Computed values

PBE0-D3(BJ)//ωB97X-D3(BJ) gives the gas-phase dissociative electron attachment e⁻ + AlMe(iBu) → Al(iBu) + CH3⁻ (remark: not checked against measurements) a thermochemical threshold energy at 0 K of 2.12 eV.

r²SCAN+rVV10 predicts that a Si atom (bonded to H, and to 3 Ru of the surface) of intact adsorbed SiH2 on pristine Ru(0001) (coverage 0.99 × 10¹⁴ cm⁻²) (remark: partly dissociated, with a bond stretched by over 18%; at best metastable, as a reacted form is lower) has a bond length Si-H of 1.49 Å, a shortest bond length Si-Ru (to the surface) of 2.36 Å, a longest bond length Si-Ru (to the surface) of 2.39 Å and a height above the adsorbate-free surface's top heavy atom of 1.8 Å.

r²SCAN+rVV10 gives the tetragonal (P42/nmc) phase of Hf0.5Zr0.5O2 doped with Ba on 3.12% of cation sites, with 1.56% of the O sites vacant for charge compensation (film constrained in plane to the (111) net of the polar phase, biaxially strained by -2%, own lowest-energy orientation, alloy modeled by one Zr16Hf15BaO63 SQS) (remark: the tetragonal cell is distorted, and is tetragonal only on average) a volume per cation site of 33.79 Å³ and a mean in-plane stress (positive if tensile) of -2.3 GPa.

r²SCAN predicts that C on O's site next to a vacancy of O in HfZrO4 in Pc (polar orthorhombic phase, Hf and Zr in alternate (001) planes, charge +2, on the O site with 2 Hf at 2.04 to 2.14 Å and 1 Zr at 2.17 Å and the O site with 2 Zr at 2.03 to 2.16 Å and 1 Hf at 2.13 Å) (remark: such values missed their lab check) has an initial-state O 1s binding-energy shift from the perfect crystal (one atom 3.4 Å from the defect's centre) of 0.29 eV, an initial-state O 1s binding-energy shift from the perfect crystal (one atom 3.6 Å from the defect's centre) of 0.38 eV, an initial-state O 1s binding-energy shift from the perfect crystal (one atom 4.1 Å from the defect's centre) of 0.48 eV, an initial-state O 1s binding-energy shift from the perfect crystal (one atom 4.2 Å from the defect's centre) of 0.29 eV, an initial-state O 1s binding-energy shift from the perfect crystal (one atom 5.3 Å from the defect's centre) of 0.45 eV and an initial-state O 1s binding-energy shift from the perfect crystal (one atom 5.8 Å from the defect's centre) of 0.54 eV.

B3LYP-D4/C-PCM gives TS3 for Si–O bond cleavage in Si(OH)F2-OSiH3 (SiO2 cluster model) by aqueous HF2⁻ (4 further explicit waters, etchant at 1 mol/L, associative path; at this point: H transfer) a Si-O distance (bond to the leaving group) of 1.865 Å and a magnitude of the imaginary frequency of 511 cm-1.

RPBE on rescaled rev-vdW-DF2 geometries predicts that substitutional Ru at the Co site 0.7 Å below the Si-terminated CoSi2(111) surface (remark: the same calculation in rev-vdW-DF2 missed its lab check on pure metals; the thin clean slab is slightly more stable with its upper planes slid) has a substitution energy (Ru taken from solid Ru, Co returned to ferromagnetic solid Co) of 0.36 eV.

RPBE gives the Σ3 (111)[1-10] symmetric tilt grain boundary in bcc Mo (pulled along its normal at 0 K with the lateral lattice held, 30-site bicrystal 4.5 Å across at its narrowest with boundaries 14 Å apart, 450 eV cutoff, strain counted from the clean bicrystal's length, tension positive) (remark: not fully relaxed) a normal stress (at 21.75% strain) of 22.1 GPa, a normal stress (at 22.5% strain) of 23.5 GPa and a normal stress (at 24% strain) of 22.9 GPa.

GGA-PBEsol predicts that the polar Pca2₁ phase of HfO2 with 12.5 cat.% Al and compensating vacancies on 3.12% of O sites ((001) film, +2% biaxial strain, Hf28Al4O62 SQS cell, single domain, axis 1 = long axis, axis 3 ∥ P (fluorite reference)) (remark: not checked against measurements; a more distorted form of the stress-free polar phase is lower) has a piezoelectric constant d33,f of a clamped film (along its normal) of -10.03 pm/V.

optB88-vdW on rev-vdW-DF2 geometries predicts that an ordered monolayer of the amine C10H6F17N (R-NH2 → RNH2*, R = 1H,1H,2H,2H-perfluorodecyl) on pristine Cu(111) (molecular coverage 3.64 nm⁻², 2 per periodic cell) (remark: not checked against measurements; noisy by about 0.05 eV) has a work function of the uncoated surface of 5.06 eV.

a mean-field microkinetic model on optB88-vdW//rev-vdW-DF2 (worse than guessing on published processes) gives thermal ALD of Ni2Si on Ni-terminated δ-Ni2Si(100) (axes b < a < c) from Ni(EtCp)2, then SiH4, then H2 (doses: 10 Pa for 2 s then 100 Pa for 10 s then 100 Pa for 10 s, with 5 s purges) (remark: this model missed its lab check; growth from the precursor alone may be false; the model has no sink for the precursor's carbon, so any that stays limits growth; saturation is unsure, as dense layers rebuild the surface; unlimited, CVD-like growth from an endless supply of gas, off the film's composition, with solid C favoured; the amount may depend on the film's assumed reach) a net Ni growth per cycle (400 °C) of 67 atoms/nm² and a net Si growth per cycle (400 °C) of 130 atoms/nm².

LDA gives 4-layer MoSe2 with AbA BcB AbA BcB stacking (sites labeled bottom to top, uppercase for anions, carriers induced equally by top and bottom gates, Fermi-Dirac occupations at 300 K, frozen geometry) (remark: not checked against measurements) a share of the carriers on layer 3 from the bottom with 1×10¹³ holes per cm² of 0.35, a share of the carriers on layer 4 from the bottom with 1×10¹³ holes per cm² of 0.11, a share of the carriers on layer 1 from the bottom with 0.3×10¹³ holes per cm² of 0.12, a share of the carriers on layer 2 from the bottom with 0.3×10¹³ holes per cm² of 0.44, a share of the carriers on layer 3 from the bottom with 0.3×10¹³ holes per cm² of 0.35 and a share of the carriers on layer 4 from the bottom with 0.3×10¹³ holes per cm² of 0.09.

HSE gives Ga on Si's site in GeSi3 in P-4m2 (an ordered alloy, on the 2g site with 2 Si + 2 Ge neighbours at a mean 2.38 Å) (remark: this method missed its lab check) a highest stable charge of 0.00 e and a lowest stable charge of -1 e.

ωB97M-V//r²SCAN+rVV10 gives RuCp2 adsorbed on α-cristobalite SiO2(101) with 4.9 single silanols per nm² (coverage 0.61 per nm², intact) (remark: the same calculation in r2SCAN+rVV10 missed its lab check) an adsorption energy (negative if bound) of -0.85 eV.

r²SCAN predicts that hydrogen interstitial near the heterointerface of an amorphous Al2O3 film on amorphous InGaZnO4 (host a-Al2O3, depth from interface 2: 5.2 Å, bonded neighbors: 1 O at q = +1, 3 Al at q = -1) (remark: one site in one model; its depth differs with its charge; the same calculation in HSE06 missed its lab check) has an effective correlation energy U (charge 0) of -3.11 eV.

BEEF-vdW on rescaled rev-vdW-DF2 geometries predicts that one H-for-Si substitution 0.6 Å deep in C54-type TiSi2(111) with Si termination (axes a < b < c, H sits at the side of the vacancy, whose formation is included) (remark: the same calculation in rev-vdW-DF2 missed its lab check on pure metals; the clean surface is partly reconstructed) has a substitution energy (H taken from gaseous ½ H2, Si returned to solid Si) of 0.91 eV and a segregation energy (from the like site 4.4 Å deep, negative if this site is favored) of -1.18 eV.

LAK on r²SCAN geometries gives a Ga atom (bonded to 4 O at 1.80 to 1.87 Å) (the lower in coupling of 2 such) in a-GaZnO (Ga:Zn = 2:1) (quenched sample no. 1, free of defects) (remark: such values missed their lab check; a learned potential made the glass) a quadrupole coupling C_Q of ⁷¹Ga of -13.3 MHz.

HSE06//r²SCAN+rVV10 predicts that Si(100)-(2×1), with one Cl on each dimer atom (remark: a thin slab's edges, which may be those of its other face) has a valence band maximum relative to the vacuum level of -6.48 eV and a conduction band minimum relative to the vacuum level of -4.80 eV.

PBE0-D3(BJ)/SMD//B3LYP-D4 gives the aqueous cleavage of the In-O bond of In(OH)2(H2O)-OSn(OH)3 (a cluster model of an oxide of In, Ga, Zn or Sn, such as IGZO or ITO) by water (+3 explicit H2O, pure H2O, hydrolysis) (remark: this method missed its lab check; includes the metal's uptake of water; the metal may hold too few waters; forms with a further bridge, which can be much lower, were left out) a Gibbs energy of the reactant complex relative to the separated reactants (25 °C) of -64.0 kJ/mol, a Gibbs energy of the transition state relative to the separated reactants (In-O breaks, 25 °C) of -34.4 kJ/mol and a Gibbs energy of the product complex relative to the separated reactants (25 °C) of -40.8 kJ/mol.

HSE06 on r²SCAN geometries predicts that an O atom (bonded to 2 In and 1 Ga; 3.92 Å from the defect) at interstitial H (charge -1; as H on metal; nearest metals In at 1.8 Å, Zn at 1.8 Å, In at 3.0 Å, Zn at 3.1 Å and Zn at 3.2 Å) in amorphous In-Ga-Zn oxide (In:Ga:Zn = 2:1:2) (remark: such values missed their lab check; a learned potential made the glass; usually not the lowest form at this charge) has a quadrupole coupling C_Q of ¹⁷O of 5.59 MHz.

ωB97M-V/SMD//B3LYP-D4 predicts that the second intermediate in the aqueous cleavage of the Si-Ge bond of Si(OSiH3)(GeH3)2-GeH3 (a cluster model of SiGe under its native oxide) by OH⁻ (3 further explicit waters, etchant at 1 mol/L, associative path; at this point: with the bond broken and a new group on the center) has an intrinsic atomic orbital charge on the central Si of 1.12 e and an intrinsic atomic orbital charge on the leaving Ge of -0.42 e.

scalar-relativistic PBE0 gives the chlorine–titanium neutral-atom pair in isolation (lowest electronic state found, classical scattering, repulsive part of the potential, vs. center-of-mass energy) (remark: not checked against measurements) a momentum-transfer cross section (at 100 eV) of 3.28 Å², a momentum-transfer cross section (at 300 eV) of 1.93 Å², a momentum-transfer cross section (at 1000 eV) of 0.915 Å² and a momentum-transfer cross section (at 3000 eV) of 0.406 Å².

r²SCAN molecular dynamics predicts that one impact of a neutral 25 eV Ar atom on bare monoclinic HfO2(-111) (incident along the normal, aimed at a point 0.1 Å from the highest Hf atom, on a line that passes 1.69 Å from O at the top and 0.10 Å from Hf 0.9 Å below the top, slab at 0 K, at the moment of the greatest force on the projectile) (remark: one trajectory, not a mean) has a force on the projectile of 73.2 eV/Å, a distance from the projectile to the nearest Hf atom of 1.57 Å, a depth of the projectile (below the host's highest atom, negative above it) of -0.60 Å and a kinetic energy of the projectile of 0.38 eV.

scalar-relativistic MP2 gives an isolated pair of neutral Li and Co atoms (lowest electronic state found, classical scattering by the repulsive part of the potential, by centre-of-mass energy) (remark: not checked against measurements; less sure, as one determinant describes the pair poorly) a momentum-transfer cross section (at 100 eV) of 1.41 Å², a momentum-transfer cross section (at 300 eV) of 0.721 Å², a momentum-transfer cross section (at 1000 eV) of 0.298 Å² and a momentum-transfer cross section (at 3000 eV) of 0.114 Å².

HSE06 ΔSCF on r²SCAN geometries predicts that an O atom (neighbours Ga at 1.84 Å (which has 4 O), Ga at 1.86 Å (4 O), Zn at 2.06 Å (4 O); 3.56 Å from the defect) at an O vacancy holding one H (charge -1; as H on metal; the missing O was bonded to 2 In, 1 Ga and 1 Zn; nearest metals Ga at 1.8 Å, Zn at 1.9 Å, In at 2.3 Å, In at 3.5 Å and In at 3.6 Å) in amorphous InGaZnO4 (cooled at 270 K/ps) (remark: not checked against measurements; a learned potential made the glass; metals trap two of the electrons, and in HSE06 such forms are almost never as stable as charge +1; includes a lasting rearrangement of the glass; without the cell's charged background, about 0.2 eV higher per unit of positive charge) has a core-level O 1s binding-energy shift (relative to its element's mean in the defect-free film) of -0.09 eV.

r²SCAN+rVV10 predicts that EtI adsorbed on hydroxylated α-Al2O3(0001), with 15.3 bridging OH per nm² (adsorbed as the whole molecule, 0.73 per square nanometre) has a deformation energy of the surface of 0.03 eV, a deformation energy of the adsorbate of 0.00 eV, an interaction energy of the deformed adsorbate and surface of -0.56 eV and a nonlocal dispersion term of the adsorption energy of -0.26 eV.

r²SCAN gives P63mc 4H-SiC with 2.78% N occupancy of the C sublattice (1.3×10²¹ cm⁻³) (neutral dopant in a periodic supercell, hexagonal site with 4 Si neighbors, undoped r2SCAN lattice parameters, 3m site symmetry, without SOC) (remark: not checked against measurements; another form is close in energy, and other methods may prefer it) a band velocity relative to the undoped band's (corrected for the array's band folding, at the Fermi surface) of 0.96, a spectral weight kept by the unfolded band (at the Fermi surface) of 93 %, a share of the band on N (at the Fermi surface) of 2.4 % and a share of the band on the replaced atom before doping (at the Fermi surface) of 0.7 %.

ωB97M-V/SMD//B3LYP-D4 with 12 explicit outer waters gives the loss of H⁺ from [Ga(HO2)(H2O)5]²⁺ to form [Ga(HO2)(OH)(H2O)4]⁺ in aqueous solution (ligand, in any protonation state: peroxide) (remark: this method missed its lab check; the method's mean absolute error on like measurements is 1.6 log units) a pKa at 25 °C of 5.7 and a standard Gibbs energy of reaction at 25 °C of 32.8 kJ/mol.

r²SCAN predicts that O-vacancy defect near the interface of an amorphous Al2O3 film on amorphous SiO2 (6.1 Å into the amorphous SiO2 from interface 1, total charge 0, reaction: among the atoms of Si-Si + H2, a step that breaks H-H and forms Si-H and Si-H) (remark: one path at one site in one model; may include a change elsewhere in the stack; not checked against measurements) has a reaction energy (final less initial state) of -2.95 eV.

r²SCAN+rVV10 with HSE06 band edges gives Zr on Al's site in In3AlAs4 in P-43m (an ordered alloy, with the pure elements as reservoirs) (remark: not checked against measurements) a formation energy with Fermi level in mid gap of -0.02 eV and a most stable charge with Fermi level in mid gap of 1 e.

PBEsol on r²SCAN+rVV10 geometries gives a shorted capacitor of wurtzite Al0.86Sc0.14N (0001) between Pt(111) electrodes (8 cation planes thick, ordered alloy with zigzag chains of the rarer cation, fcc Pt strained to fit the film, abrupt single-domain model) (remark: the same calculation in r2SCAN+rVV10 missed its lab check; includes any change in the interface's bonding) a change in the electron barrier on polarization switching (pointing away from the electrode minus toward it) of -0.21 eV.

r²SCAN gives a Ga atom (bonded to 4 O; 2.60 Å from the defect) at interstitial H (charge +1; as a hydroxyl; nearest metals Ga at 2.4 Å, Ga at 2.5 Å, Ga at 2.6 Å, Ga at 2.6 Å and In at 2.7 Å) in amorphous oxide with a metal composition of In:Ga:Zn = 1:4:1 (remark: such values missed their lab check; a learned potential made the glass) a quadrupole coupling C_Q of ⁷¹Ga of 19.3 MHz and a field-gradient asymmetry η of 0.86.

a collision-limit estimate on PBE0-D3(BJ) gives the gas-phase reaction Pb(OH)3 → Pb(OH)2 + OH (remark: not checked against measurements) a log10 of an upper bound on the high-pressure rate constant in s⁻¹ (200 °C) of 6.2, a log10 of an upper bound on the high-pressure rate constant in s⁻¹ (300 °C) of 8.0 and a log10 of an upper bound on the high-pressure rate constant in s⁻¹ (400 °C) of 9.3.